DFT results

PET-MAD-S 1.6 (machine-learned potential) gives AuZn5 (Cmmm, no. 65) an enthalpy of formation of -0.10 eV atom⁻¹.

r²SCAN gives Ag2HgSnS2Se2 (C2, no. 5) a crystal density of 5.958 g cm⁻³, an average distance from each atom to its closest neighbor of 2.516 Å, a length of lattice vector a of 8.341 Å, a unit cell dimension b of 12.12 Å, a lattice constant c of 8.347 Å and an angle β between the conventional lattice vectors a and c of 90.19 °.

revPBE0 gives Cs2PbZn2S4 (C2/m) (-0.8% biaxial strain in the (001) plane) a theoretical energy band gap of 3.13 eV.

PBEsol gives ordered Hg0.5Cd0.5S0.75Se0.25 (Pmm2, no. 25) (remark: without LO-TO splitting) a highest Γ-point phonon frequency of 278 cm-1.

PET-OMAD-S (machine-learned potential) predicts that TaAl6 (C2/m, no. 12) has a volume per atom of 16.3 Å³ per atom.

mBEEF gives Sc4In3N7 (I4/mmm) (at 6 GPa) a hole effective mass m_h* harmonically averaged over directions of 0.496 m_0 and a median optical transition energy of 5.723 eV.

PBEsol gives Mg2Hg3S5 (I-4m2) a lowest q = 0 optical phonon frequency ν_opt (minus sign if imaginary) of 23.96 cm-1.

PET-OMAD-S (machine-learned potential) predicts that ordered Cd0.75Zn0.25S0.75Te0.25 (P3m1, no. 156) (at 3 GPa) has a volume per atom of 24.2 Å³ per atom.

r²SCAN predicts that MgPb2SeTe2 (Immm, no. 71) has an enthalpy of formation of -0.71 eV atom⁻¹.

PBEsol gives Ba2MnWO6 (I4/mmm, no. 139) (remark: not the ground state) a magnetic moment per atom of 0.49 μ_B/atom.

SevenNet-0 (machine-learned potential) predicts that ordered In0.125Al0.875As0.875P0.125 (Cm, no. 8) (-1.5% biaxial strain in the (100) plane) has an E_strained − E_unstrained of 4.560 meV atom⁻¹ and an average in-plane normal stress (+ tensile, − compressive) of -2.080 GPa.

MACE-MPA-0 (machine-learned potential) gives CaLa2Ni4Ga2 (C2/m, no. 12) a lowest q = 0 optical phonon frequency ν_opt (minus sign if imaginary) of 50.44 cm-1.

PBEsol gives W7Si (Fmmm, no. 69) (remark: doubtful: it relaxed to a cell whose proportions differ from the given one's by over 8%) a DOS within ~0.2 eV of E_F of 0.452 states/eV per atom.

HSE06 gives Pd2Sn3 (P6_3/mmc, no. 194) (-3% biaxial strain in the (10-10) plane) a DOS within ~0.2 eV of E_F of 0.257 states/eV per atom, an E_strained − E_unstrained of 15.90 meV atom⁻¹ and an average in-plane normal stress (+ tensile, − compressive) of -3.754 GPa.

HSE06 predicts that LuBiO4 (P2_1/c, no. 14) (+1% uniaxial strain along [001]) has a theoretical minimum vertical band gap of 2.404 eV.

PBEsol gives YMnC2 (Cmcm, no. 63) (spins up-up-down-down) a volume per atom of 11.6 Å³ per atom.

CHGNet 0.3.0 (machine-learned potential) predicts that a two-dimensional structure of ordered Hf0.5Zr0.5STe (+1.5% uniaxial strain in its plane, at right angles to a shortest lattice vector, other dimensions held) (remark: without LO-TO splitting) has a highest Γ-point phonon frequency of 238 cm-1.

r²SCAN-L gives VAg3 (I4/mmm, no. 139) (remark: not the ground state) a DOS within ~0.2 eV of E_F of 0.855 states/eV per atom, a mean Fermi speed of 2.759 10⁵ m/s, a DOS spin polarization near E_F of 41.42 % and a maximum local spin moment of 2.440 μ_B.

PBEsol+DMFT predicts that SrPd2SnP (I4mm, no. 107) (+2.4% biaxial strain in the (001) plane, other dimensions held) has a largest persistent d-electron local moment in the paramagnet of 0.000 μ_B, a max. instantaneous d moment of 0.677 μ_B and an effective mass enhancement of 1.012.

HSE06 gives TiTaCr2N4 (Pmm2, no. 25) (at 4.5 GPa) (remark: doubtful) a magnetic moment per atom of 0.45 μ_B/atom.

PBEsol gives CoRuP2 (P2_1/m, no. 11) (+0.5% uniaxial strain along [010]) a volume per atom of 12.4 Å³ per atom.

r²SCAN gives Ti2Nb4Ni9 (Cm, no. 8) a length of lattice vector a of 8.439 Å, a unit cell dimension b of 11.04 Å, a lattice constant c of 5.963 Å, a crystal density of 8.400 g cm⁻³, an average distance from each atom to its closest neighbor of 2.508 Å and an angle β between the conventional lattice vectors a and c of 134.9 °.

rSCAN predicts that MgLuPd4In2 (R-3m, no. 166) (+1.5% uniaxial strain along [0001]) has a DOS within ~0.2 eV of E_F of 0.356 states/eV per atom.

r²SCAN+D4 predicts that C7H3AtN4 (P2_1, no. 4) (at 1.5 GPa) (remark: doubtful) has an average electron effective mass of 6.30 m_0.

PET-MAD-S 1.6 (machine-learned potential) predicts that La4CuAg5 (Amm2, no. 38) has an enthalpy of formation of -0.26 eV atom⁻¹.

r²SCAN predicts that ReNi7 (Fm-3m) has a magnetic moment per atom of 0.42 μ_B/atom.

LDA predicts that CSe2 (Pbcn, no. 60) (at 2 GPa) has a volume per atom of 22.6 Å³ per atom.

PET-OMAD-S (machine-learned potential) predicts that LuLiSn2 (P4/nmm, no. 129) has a lowest q = 0 optical phonon frequency ν_opt (minus sign if imaginary) of 47.58 cm-1.

r²SCAN+SOC predicts that CsCl-type CdLa (Pm-3m, no. 221) (remark: doubtful: it includes the strain energy of another functional's geometry) has an enthalpy of formation of -0.38 eV atom⁻¹.

LDA predicts that Sc2MnCuC (P4/mmm) (remark: not the ground state; doubtful) has an elastic stiffness coefficient c44 of 45.90 GPa, a Voigt-Reuss-Hill Poisson ratio ν_VRH of 0.285, a polycrystalline P-wave velocity of 6.845 km/s, an aggregate shear-wave velocity V_S of 3.753 km/s and a Debye temperature (elastic) of 516.5 K.

PBEsol predicts that ordered Zr0.75Ti0.25Se (Fdd2, no. 43) (-0.8% biaxial strain in the (100) plane) has a DOS within ~0.4 eV of E_F of 0.455 states/eV per atom, an E_strained − E_unstrained of 1.752 meV atom⁻¹ and an average in-plane normal stress (+ tensile, − compressive) of -1.799 GPa.

rVV10 gives CoPt5Zn4 (P4/mmm, no. 123) an enthalpy of formation of -0.42 eV atom⁻¹.